First-principles data

| Crystal | Case | Method | Remark | ¹¹⁵In quadrupolar coupling constant C_Q [MHz] |
|---|---|---|---|---|
| low-density amorphous structure of InGaZnO₄ at 5.24 grams per cubic centimetre | In atom (bonded to 5 O; to 4 O without the defect; 2.75 Å from the defect) at interstitial H (charge -1; as a hydroxyl; nearest metals Zn at 2.7 Å, In at 2.8 Å, Ga at 2.8 Å, In at 3.0 Å and Zn at 3.1 Å) | LAK on r2SCAN geometries | such values missed their lab check, which had only other elements; a learned potential made the glass; metals trap two of the electrons, and in HSE06 such forms are almost never as stable as charge +1; includes a lasting rearrangement of the glass | -137 |